DFT results

TPSSh run on ordered Ga0.5Al0.5N (R-3m), at 1.5 GPa finished: calculated lowest direct band-gap energy E_dir = 3.950 eV
r2SCAN meta-GGA run on Zr2VCrGe2 (Immm) (remark: doubtful: the cell and its end members may not have kept one structure) finished: formation energy referenced to the I4/mmm phases of ZrVGe and ZrCrGe = -89.65 meV atom⁻¹
HSE06 hybrid DFT run on Ti6O (P-31m), +3.6% uniaxial strain along [0001], other dimensions held finished: calculated band gap = 0.0 eV
HSE06 hybrid DFT run on ZrCoNiSi2 (I-4m2), +2% uniaxial strain along [001], other dimensions held (remark: without LO-TO splitting) finished: top zone-centre optical mode = 462 1/cm
evGW0@r²SCAN run on K2GeBr4 (C2/m) finished: calculated lowest direct band-gap energy E_dir = 4.377 eV
HSE06+BSE run on LiCa2AgCl6 (R3) finished: binding energy of the lowest zero-momentum exciton = 1.361 eV, index of refraction at 589 nm (excitons included) = 1.867
SCAN run on HfV4Mo3 (P4/mmm) finished: mean atomic volume = 15 A^3/atom
r²SCAN50 run on MgLiCuSnSe4 (I-4) finished: mean atomic volume = 24 A^3/atom
r2SCAN meta-GGA run on ordered K0.5Na0.5AgTe (P-3m1) finished: hole effective mass (harmonic mean over directions) = 0.191 m₀
DFT (PBEsol) run on Li3PTeSe3 (Cm), -0.75% biaxial strain in the (100) plane finished: minimum optical phonon frequency ω_min at the Γ point (imaginary modes negative) = 36.65 1/cm, mean electronic dielectric constant ε_∞ = 6.364, isotropically averaged refractive index n(λ → ∞) = 2.523
HSE06 hybrid DFT run on ordered MgMnSi0.75Ge0.25 (I4mm), +1.5% uniaxial strain along [110], other dimensions held (remark: not the ground state) finished: net magnetic moment μ = 1.4 μB/atom
DFT (PBEsol) run on TaAl (P4/nmm) finished: phonon resistivity ρ_ph perpendicular to c at T = 300 K = 20.47 μΩ cm, e-ph resistivity at 300 K (I ∥ c) = 28.80 μΩ cm, electron-phonon interaction constant lambda = 0.526, average distance an electron travels between collisions at 300 K = 4.944 nm [experiment: TaAl (phase not stated): resistivity = 27 μΩ cm]
SG4 run on Nb7Au (P4/mmm) (remark: doubtful: the average over energy may be far from the value at the Fermi level itself, and can even change the other way) finished: density of states within about 0.2 eV of the Fermi energy = 0.878 states/eV per atom
r2SCAN meta-GGA run on SnAu2Sb (Pm) finished: density of states within about 0.2 eV of the Fermi energy = 0.408 states/eV per atom, average v_F = 10.78 10⁵ m/s
WC run on Ca2LuS3 (P-3m1) finished: density of states within about 0.2 eV of the Fermi energy = 0.206 states/eV per atom
DFT (PBEsol) run on SrAgTeCl (P4/nmm) finished: minimum optical phonon frequency ω_min at the Γ point (imaginary modes negative) = 23.58 1/cm, mean electronic dielectric constant ε_∞ = 7.075, isotropically averaged refractive index n(λ → ∞) = 2.660
r²SCAN+D3(BJ)+SOC run on In3Ga2P2Sb3 (C2) finished: mean atomic volume = 28 A^3/atom
HSE06 hybrid DFT run on Rb4Na2AsP (P-6m2) (remark: without LO-TO splitting) finished: top zone-centre optical mode = 161 1/cm
DFT (PBEsol) run on LaHg3Al (I4mm) finished: formation enthalpy = -0.4 eV atom⁻¹
DFT (PBEsol) run on PbGe5 (Imm2) finished: minimum optical phonon frequency ω_min at the Γ point (imaginary modes negative) = 42.52 1/cm
DFT (PBEsol) run on PdAl (P213), +2% biaxial strain in the (001) plane, other dimensions held (remark: without LO-TO splitting) finished: top zone-centre optical mode = 323 1/cm
PBEsol+U run on ordered BeHg0.5Zn0.5Te2 (P3m1) (remark: without LO-TO splitting) finished: top zone-centre optical mode = 481 1/cm
HSE06 hybrid DFT run on NbCuIn2 (P4/mmm) finished: minimum optical phonon frequency ω_min at the Γ point (imaginary modes negative) = 108.2 1/cm
PET-OMat-S (machine-learned potential) run on CoPdNi2 (R3m), +2.4% biaxial strain in the (0001) plane, other dimensions held finished: strain-induced change in total energy = 18.31 meV atom⁻¹, mean in-plane stress (negative in compression) = 9.421 GPa
TM run on TiNb2N (P4/nmm) finished: density of states within about 0.2 eV of the Fermi energy = 0.744 states/eV per atom
HSE06 hybrid DFT run on VIr2Rh (P4/mmm), +2% biaxial strain in the (110) plane (remark: without LO-TO splitting) finished: top zone-centre optical mode = 219 1/cm
HISS run on MgTaCo2 (P4/mmm) (remark: doubtful) finished: mean atomic volume = 15 A^3/atom
optB88-vdW run on CaO2 (calcium peroxide) (Immm) finished: mean atomic volume = 13 A^3/atom
WC run on Zr8AgAuGa2 (P422) (remark: doubtful: it includes the strain energy of another functional's geometry) finished: formation enthalpy = -0.3 eV atom⁻¹
r2SCAN meta-GGA run on Ba3Ti2S7 (I4/mmm) (remark: without LO-TO splitting) finished: top zone-centre optical mode = 329 1/cm
DFT-LDA run on ordered Ge0.5Sn0.5S (C2/m) finished: minimum optical phonon frequency ω_min at the Γ point (imaginary modes negative) = -80.98 1/cm
r2SCAN meta-GGA run on Ca3ZnV2O8 (R-3m) (remark: doubtful: the cell and its end members may not have kept one structure) finished: formation energy referenced to the Fd-3m phases of Ca2VO4 and Zn2VO4 = 20.19 meV atom⁻¹